Computed values

Crystal; Space group; Theory; Remark; Formation enthalpy [eV atom⁻¹]
CoSrNa2O4; I-4; HSE06; -; -1.67
In2Y3Sr; Pmc2_1; r²SCAN; doubtful: it includes the strain energy of another functional's geometry; -0.44
AlIn4P3Sb2; I-4m2; r²SCAN+D3(BJ)-ATM; -; -0.28
In4Ag; I4/m; N12; -; 0.03
NiCo3Fe12; Pm-3m; LDA; -; 0.04
LaGa; Cmcm; r²SCAN+SOC; -; -0.64
Tl2CaBr4; C2/m; HSE06; -; -1.53
Y4N2Br5Cl; Cm; TPSS; doubtful: it includes the strain energy of another functional's geometry; -2.02